DFT results

formula & space group & method & DOS near E$_F$ (about ±0.2 eV) [states/eV per atom] & DOS spin polarization near E$_F$ [%] & maximum site-projected spin moment [μB] \\
\hline
YMn2Ga4 & I4/mmm & DFT (r2SCAN) & 0.482 & -21.26 & 3.563 \\